Computed values

PbSi₉ (I4̄m2, #119) by MACE-MPA-0 (machine-learned potential) (remark: without LO-TO splitting) -> top zone-centre optical mode 413 cm-1